DFT results

compound; case; functional; remark; result
rutile germania; In_i migration, 3+ charge state; r2SCAN meta-GGA; In r2SCAN a form with the displaced host atom further from the guest, or the host further rearranged, lies up to 0.5 eV below the lowest compact form; "migration barrier (along [0 0 1]) 0.83 eV; upper bound on the migration barrier (in all three dimensions) 1.01 eV"
diamond-cubic germanium; Sn_i migration, 2+ charge state; r2SCAN meta-GGA; -; migration barrier (in all three dimensions) 1.29 eV
bulk 2H-tungsten disulfide; N_i migration, 1- charge state; r2SCAN meta-GGA; this method missed its lab check; migration barrier (within the (0 0 1) plane) 2.62 eV
3C-silicon carbide; N_i migration, 1+ charge state, unpaired electrons: 2; HSE06 hybrid DFT; "If the spin changes on the way, to 0 unpaired electrons, the barrier in r2SCAN could be as low as 1.42 eV; If the spin changes on the way, to 0 unpaired electrons, the barrier in HSE06 could be as low as 1.19 eV"; migration barrier (in all three dimensions) 2.71 eV